LuYIr₆B₂C₂ (space group No. 187) was studied in revPBE (remark: doubtful: it includes the strain energy of another functional's geometry), where its mixing energy relative to LuYIr₆B₄ and LuYIr₆C₄ in the P6/mmm structure equals -5.548 meV/atom.